Simulation summary

When Se-site P in AsSe<sub>2</sub> [C2] (site 4c at 0.03 0.28 0.93) is calculated with DD-RSH-CAM, the ε(+/−) − E<sub>v</sub> is 0.66 eV and the E<sub>c</sub> − ε(+/−) is 1.17 eV.